{"compound": "monoclinic HZO (HfZrO₄)", "space_group": "P2₁, #4", "system": "C substitutional on O, ordered alloy, lattice site 2a, coordination shell Zr ×2, Hf ×2, O ×4 at avg. 2.38 Å", "method": "hybrid DFT (HSE06)", "remark": "this charge state isn't settled", "nearest-neighbor C-O distance (charge state +6) [Å]": 1.37, "C off-site displacement, q = +6 [Å]": 1.88, "nearest-neighbor C-O distance (charge state +4) [Å]": 1.41, "C off-site displacement, q = +4 [Å]": 1.44, "nearest-neighbor C-O distance (charge state +3) [Å]": 1.39, "C off-site displacement, q = +3 [Å]": 1.53}